DFT results

DD-RSH-CAM gives the point defect Liᵢ in stibnite (antimony trisulfide) (remark: this charge state isn't settled) a minimum Li–S interatomic distance in charge state -1 of 2.30 Å.